r2SCAN+rVV10 gives hexagonal GeSb4Te7 (P-3m1) (remark: without LO-TO splitting) a highest-frequency Γ mode without LO–TO splitting of 174 cm^-1. r2SCAN+U gives Zn₂Mo₃O₈ (P6₃mc) (remark: without LO-TO splitting) a highest-frequency Γ mode without LO–TO splitting of 848 cm^-1.